Sc$_{2}$TiC$_{2}$ [C2/c] | MACE-MPA-0 (machine-learned potential) | lowest q = 0 optical phonon frequency ν$_{opt}$ (minus sign if imaginary): 131.2 cm-1